C5H4N2O2 [P2_1/m], at 2 GPa; HSE06+D3(BJ); theoretical band gap: 4.28 eV
TiMnO4 [P2_1/c], under biaxial strain of -2% in the (001) plane; r2SCAN meta-GGA; volume: 9.6 Å³ per atom